the (101) IrMn₅ surface (Cmmm, No. 65) was studied in DFT-r2SCAN, where its specific surface energy equals 2.0 J m⁻². Within DFT-r2SCAN, the (210) ZnMg₃Se₄ surface (Pmn2₁, No. 31) is found to have a specific surface energy of 0.5 J m⁻². Within DFT-r2SCAN, the (30-2) Ti₃Zr₂Ge₄ surface (P2₁/c, No. 14) is found to have a specific surface energy of 2.0 J m⁻². Within r2SCAN+rVV10, the (20-21) AlFe₃Zr₂ surface (P6₃/mmc, No. 194) is found to have a specific surface energy of 2.5 J m⁻². Within DFT (LDA), the (11-21) Ga₄Nb₅ surface (P6₃/mcm, No. 193) is found to have a specific surface energy of 2.5 J m⁻². The (10-10) facet of pentatitanium trisilicide (Ti₅Si₃) (P6₃/mcm, No. 193) was studied in DFT-r2SCAN, where its specific surface energy equals 2.3 J m⁻². Within r2SCAN+rVV10, the (110) Zn₂SiS₄ surface (I-4, No. 82) is found to have a specific surface energy of 0.9 J m⁻². Within r2SCAN+rVV10, the (20-1) surface of Pb15CuS48 (Cm) is found to have a specific surface energy of 0.2 J m⁻². the (221) CoNb₄Si surface (P4/mcc, No. 124) (no spin) was studied in DFT-PBEsol, where its specific surface energy equals 2.8 J m⁻². Within DFT-r2SCAN, the (10-12) HgSb₂O₆ surface (P-31m, No. 162) is found to have a specific surface energy of 1.0 J m⁻². the (11-1) SrCa₃Ni₄S₈O₃₂ surface (C2, No. 5) was studied in r2SCAN+U, where its specific surface energy equals 0.6 J m⁻². Within r2SCAN+rVV10, the (041) Zr₃Hf₆N surface (Cmc2₁, No. 36) is found to have a specific surface energy of 2.3 J m⁻². The (031) surface of Sc7As2Te2 (Imm2) was studied in r2SCAN+rVV10, where its specific surface energy equals 1.1 J m⁻². The (101) surface of LaPd6Cu6 (Immm) was studied in DFT-r2SCAN, where its specific surface energy equals 1.6 J m⁻². the (100) Ga₇Gd₈BO₂₄ surface (P-1, No. 2) was studied in DFT-r2SCAN, where its specific surface energy equals 0.9 J m⁻². the (012) Mo₂Nb₃Ti₄ surface (P-1, No. 2) was studied in DFT-PBEsol, where its specific surface energy equals 2.4 J m⁻². Within DFT-r2SCAN, the (110) In₂Ir₄SrGe₄ surface (I-42m, No. 121) (remark: may be polar) is found to have a specific surface energy of 1.3 J m⁻². Within DFT-r2SCAN, the (100) AgNi₁₆Mn₁₅ surface (Fm-3m, No. 225) is found to have a specific surface energy of 2.0 J m⁻². the (01-12) WSrBa₂O₆ surface (R-3, No. 148) was studied in DFT-r2SCAN, where its specific surface energy equals 0.9 J m⁻². The (211) surface of Ag7CuTa4Nb4O24 (I4mm) was studied in DFT-r2SCAN (remark: perhaps lowered by a distortion), where its specific surface energy equals 0.9 J m⁻². Within r2SCAN+rVV10, the (100) surface of Ba3AlAs3 (Cmce) is found to have a specific surface energy of 0.5 J m⁻². Within DFT-r2SCAN, the (211) In₆Ni₄Ho surface (I-42m, No. 121) (no spin) is found to have a specific surface energy of 1.3 J m⁻². the (31-42) huntite-type neodymium gallium borate surface was studied in DFT-r2SCAN, where its specific surface energy equals 1.2 J m⁻². the (10-13) ZnBe₃Ti₂ surface (P6₃/mmc, No. 194) was studied in DFT-r2SCAN, where its specific surface energy equals 2.3 J m⁻². The (102) surface of Mn3Fe (Pmmm) was studied in DFT-r2SCAN, where its specific surface energy equals 1.9 J m⁻². Within r2SCAN+rVV10, the (11-20) surface of HoBiTe3 (R3m) is found to have a specific surface energy of 0.7 J m⁻². The (111) surface of Pb5Bi3 (Amm2) was studied in r2SCAN+rVV10, where its specific surface energy equals 0.4 J m⁻². the (111) Ti₂Ge₃ surface (Cmce, No. 64) was studied in DFT-r2SCAN, where its specific surface energy equals 1.3 J m⁻². Within DFT-r2SCAN, the (11-4) Sn₅Cd₂Hg₃Cu₁₀S₂₀ surface (C2, No. 5) is found to have a specific surface energy of 0.5 J m⁻². Within DFT-r2SCAN, the (11-21) hexagonal Laves phase zirconium dialuminide surface is found to have a specific surface energy of 1.8 J m⁻². the (110) Au₁₆WY₁₅ surface (Fm-3m, No. 225) was studied in DFT-r2SCAN, where its specific surface energy equals 1.1 J m⁻². the (111) Pd₅Se₈ surface (F-43m, No. 216) was studied in DFT-r2SCAN, where its specific surface energy equals 0.4 J m⁻².